Formula & Symmetry & Theory & Atomic volume [Å3/atom] \\
\hline
monoclinic ordered NiGe0.25Si0.75 & Pm, #6 & PET-OMat-S (machine-learned potential) & 12.5 \\
orthorhombic NbPdSi & Pnma, #62 & PBE & 15.3 \\